[PBEsol ΔSCF on r2SCAN+rVV10 geometries] hydroxylated monoclinic ZrO2(-111), with 4.5 bridging OH per nm², surface Zr atom (bonded to 6 O, and to F of the adsorbate; 1.5 Å below the adsorbate-free surface's top heavy atom; one of 2 alike) beside reacted ClF3 (split into ClF (on O) and 2 × F (on Zr)), coverage 0.75 per nm² (remark: its lab check passed, but had no case like this; its calibration, in a metal, may not carry over; other products may be lower; less sure for a transition metal in a compound): core-level Zr 3d5/2 binding energy (from the vacuum level of the adsorbate-free surface, calibrated to one measured line) = 185.91 eV